At the DFT (r2SCAN) level, volume diffusion of sulfur in copper (remark: this method missed its lab check) shows a migration barrier of the pair of substitutional S and a vacancy on Cu sites of 0.74 eV.